r2SCAN meta-GGA gives an O atom (bonded to 2 In and 1 Zn; 3.19 Å from the defect) at interstitial H (charge +1; as a hydroxyl; nearest metals Ga at 2.3 Å, Ga at 2.7 Å, In at 2.8 Å, Zn at 2.9 Å and In at 3.0 Å) in amorphous InGaZnO4 quenched at 3 K/ps (remark: not checked against measurements; a learned potential made the glass; includes a lasting rearrangement of the glass; without the cell's charged background, about 0.2 eV higher per unit of positive charge; with the core hole its sign may differ) an initial-state O 1s binding-energy shift (relative to its element's mean in the defect-free film) of -0.54 eV and an initial-state O 1s binding-energy shift (relative to the same atom without the defect) of -0.05 eV.